Gd3CuO6 in #2 was studied in r2SCAN, where its electron effective mass equals 2.30 m_e. YMg2MnH8 in #164 was studied in r2SCAN, where its electron effective mass equals 0.66 m_e. Within r2SCAN+U, AgNiF6 in #14 is found to have an electron effective mass of 6.80 m_e. Within r2SCAN+U, BiMn2O6 in #162 is found to have an electron effective mass of 2.30 m_e.